Simulation summary

HSE06@PBE gives BaMg2P2 (#164) ((10-10) plane strained biaxially by +1.2%) a calculated band gap of 1.74 eV.